We ran r2SCAN+rVV10 on HCl adsorbed on hydroxylated monoclinic HfO2(-111), with 2.3 terminal OH and 2.3 bridging OH per nm² (coverage 0.76 per nm², intact) (remark: at best metastable, as a reacted form is lower in r2SCAN+rVV10) and found that its shortest bond from adsorbate Cl to surface Hf is 3.02 angstrom, its length of the shortest Cl-H···O H-bond, measured from the adsorbate H atom to the acceptor is 1.93 angstrom and its maximum change in Cl–H bond length upon adsorption is 0.040 angstrom.
We ran rev-vdW-DF2 on SiCl3CH3 adsorbed on Si-terminated HfSi(210) (axes b < c < a) and found that its shortest Cl–Hf bond length between adsorbate and surface is 2.78 angstrom, its C–H bond distance in the adsorbate is 1.10 angstrom, its C–Si bond distance in the adsorbate is 1.84 angstrom and its maximum Si-Cl bond length within the adsorbate is 2.11 angstrom.